[RPBE-D3//r2SCAN+rVV10] EtSH adsorbed on amorphous SiO2 with 4.1 Si-CH3 per nm², coverage 0.69 per nm², intact (remark: not checked against measurements; one small patch, and a learned potential made the glass): adsorption energy (negative if bound) = -0.55 eV